V_O defect in the interface region of a-ZrO2 on a-Al2O3, at a depth of 0.0 Å in amorphous Al2O3 from interface 1, with 2 Al and 1 Zr nearest neighbors by HISS (remark: one site in one model; the glass itself may hold the carrier; not converged with the cell's size; an unsure charge correction; the same calculation in HSE06 missed its lab check) → E_t − E_v (+1/0), a-ZrO2 5.63 eV